* LaPdCd2 [Cmcm]: r²SCAN formation energy -0.64 eV/atom
* Y6PtSb2 [P-62m]: r²SCAN maximum on-site magnetic moment 0.38 μ_B, μ0M 0.20 T, abs((N_↑ − N_↓)/(N_↑ + N_↓)) at EF 33 %, FM stabilisation energy against the most favourable competing order 55.9 meV per magnetic atom
* NaBaSb [P4/nmm]: HSE calculated minimum direct energy gap 1.12 eV
* WOBr3 [C2/m]: r²SCAN+U+rVV10 ρ 5.75 g/cm3, E_hull (compound itself excluded from the hull) -33 meV per atom; vs experiment: WOBr3 (phase not stated): density = 5.87 g/cm³
* Mn4N3 [P4/mmm]: r²SCAN calculated Eg 0.00 eV
* HfSnCl6 [P312]: r²SCAN+rVV10 ρ 3.57 g/cm3, E_hull (compound itself excluded from the hull) 12 meV per atom, cohesive energy per atom 4.05 eV/atom
* Mg2TiB4O [R-3m]: GGA-PBE formation energy -1.06 eV/atom
* CaCo2 [P63/mmc]: GGA-PBE maximum on-site magnetic moment 1.51 μ_B, μ0M 0.63 T, abs((N_↑ − N_↓)/(N_↑ + N_↓)) at EF 68 %, FM stabilisation energy against the most favourable competing order 52 meV per magnetic atom
* SnReF8 [P4/mmm]: r²SCAN ρ 5.99 g/cm3, E_hull (compound itself excluded from the hull) 33 meV per atom, cohesive energy per atom 4.17 eV/atom
* Heusler LiPd2Si, compare: mixture: LDA against the same mixture formation energy with respect to competing phases (LDA) -35 meV per atom
* NiSeS [P213]: r²SCAN+rVV10 maximum on-site magnetic moment 1.25 μ_B, μ0M 0.00 T, FM stabilisation energy against the most favourable competing order -111.1 meV per magnetic atom
* K4BeMnS4 [P42/mmc]: r²SCAN net spin moment 0.00 Bohr magnetons per atom